1. TaRuCN in P$\bar{6}$: GGA-PBEsol enthalpy of formation 0.03 eV/atom